Calculated properties

Crystal & Case & Theory & Remark & Zn 1s binding energy shift in the initial-state approximation, relative to the Zn mean in the pristine film [eV] & Initial-state chemical shift of the Zn 1s XPS binding energy from the same atom's defect-free value [eV] \\
\hline
amorphous Ga-Zn oxide (Ga:Zn = 1:2) & Zn atom (bonded to 3 O; to 4 O without the defect; 3.75 Å from the defect) at an O vacancy holding two H (charge 0; as two H on metals; the missing O was bonded to 1 Ga and 3 Zn; nearest metals Zn at 2.0 Å, Ga at 2.2 Å, Zn at 2.3 Å, Zn at 2.3 Å and Ga at 3.3 Å) & r²SCAN & not checked against measurements; a learned potential made the glass; with the core hole its sign may differ & 0.36 & 0.34 \\
amorphous In-Ga-Zn-O (In:Ga:Zn = 1:3:6) & Zn atom (bonded to 4 O; 3.75 Å from the defect) at an O vacancy (charge 0; the missing O was bonded to 2 Ga and 1 Zn; nearest metals Ga at 1.0 Å, Ga at 2.0 Å, Zn at 2.4 Å, Zn at 3.1 Å and Zn at 3.6 Å) & r²SCAN & not checked against measurements; a learned potential made the glass; with the core hole its sign may differ & -0.54 & -0.31 \\
amorphous indium-zinc oxide (1:3 In:Zn) & Zn atom (bonded to 4 O; 3.53 Å from the defect) at interstitial H (charge +1; as a hydroxyl; nearest metals Zn at 2.3 Å, Zn at 2.4 Å, In at 2.7 Å, Zn at 2.9 Å and Zn at 3.2 Å) & r²SCAN & not checked against measurements; a learned potential made the glass; includes a lasting rearrangement of the glass; without the cell's charged background, about 0.2 eV higher per unit of positive charge; with the core hole its sign may differ & -0.26 & 0.06 \\
amorphous In-Ga-Zn-O (In:Ga:Zn = 1:1:4) & Zn atom (with a share of the trapped electrons; neighbours O at 2.00, 2.07, 2.14 and 2.25 Å; nearest metal In at 2.65 Å; 2.74 Å from the defect) at interstitial H (charge -1; as a hydroxyl; nearest metals Ga at 2.4 Å, Ga at 2.6 Å, Ga at 2.6 Å, Zn at 2.7 Å and Zn at 2.8 Å) & r²SCAN & not checked against measurements; a learned potential made the glass; it may ionize in a larger cell; metals trap two of the electrons, and in HSE06 such forms are almost never as stable as charge +1; includes a lasting rearrangement of the glass; without the cell's charged background, about 0.2 eV higher per unit of positive charge; with the core hole its sign may differ & 0.97 & 0.86 \\
amorphous In-Ga-Zn oxide (In:Ga:Zn = 1:1:2) & Zn atom (bonded to 4 O; 2.59 Å from the defect) at interstitial H (charge -1; as a hydroxyl; nearest metals Zn at 2.5 Å, Zn at 2.6 Å, Ga at 2.7 Å, In at 2.9 Å and Zn at 3.0 Å) & r²SCAN & not checked against measurements; a learned potential made the glass; metals trap two of the electrons, and in HSE06 such forms are almost never as stable as charge +1; includes a lasting rearrangement of the glass; without the cell's charged background, about 0.2 eV higher per unit of positive charge; with the core hole its sign may differ & 0.77 & 0.38 \\
amorphous In-Ga-Zn-O (In:Ga:Zn = 2:1:3) & Zn atom (bonded to 4 O; 3.87 Å from the defect) at an O vacancy (charge 0; the missing O was bonded to 1 In, 1 Ga and 2 Zn; nearest metals Zn at 1.6 Å, Zn at 1.6 Å, In at 2.0 Å, Ga at 2.3 Å and Zn at 3.3 Å) & r²SCAN & not checked against measurements; a learned potential made the glass; with the core hole its sign may differ & -0.03 & 0.07 \\
amorphous indium-zinc oxide (2:1 In:Zn) & Zn atom (bonded to 4 O; 2.49 Å from the defect) at interstitial H (charge +1; as a hydroxyl; nearest metals Zn at 2.4 Å, Zn at 2.5 Å, In at 2.6 Å, Zn at 2.6 Å and Zn at 3.0 Å) & r²SCAN & not checked against measurements; a learned potential made the glass; without the cell's charged background, about 0.2 eV higher per unit of positive charge; with the core hole its sign may differ & 0.16 & -0.13 \\
amorphous gallium-zinc oxide (1:5 Ga:Zn) & Zn atom (bonded to 4 O; 2.86 Å from the defect) at interstitial H (charge -1; as H on metal; nearest metals Zn at 1.7 Å, Zn at 2.0 Å, Zn at 2.4 Å, Zn at 2.5 Å and Zn at 2.9 Å) & r²SCAN & not checked against measurements; a learned potential made the glass; usually not the lowest form at this charge; without the cell's charged background, about 0.2 eV higher per unit of positive charge; with the core hole its sign may differ & 0.03 & 0.03 \\